First-principles data

| compound | space group | system | theory | remark | co-adsorption energy of neighbouring H<sub>2</sub> fragments from a machine-learning interatomic potential at its own optimised geometries [eV] |
|---|---|---|---|---|---|
| Co<sub>3</sub>CuGe<sub>4</sub>(01-12) surface | R3 | - | PET-MAD, on structures that it relaxed and DFT didn't | on the second side of (01−12), next to Co and Ge | 0.06 |
| BaLa2MnO5 | I4/mcm | (102) surface | PET-MAD, on structures that it relaxed and DFT didn't | on (102), next to Mn | -0.61 |
| NiZn5As4 | P-42m | (111) surface | PET-MAD, on structures that it relaxed and DFT didn't | on the NiZn3 side of (111), next to As and Ni | 0.70 |
| PdAuBi3 | P21/m | (001) surface | PET-MAD, on structures that it relaxed and DFT didn't | on (001), next to Bi and Pd | 0.57 |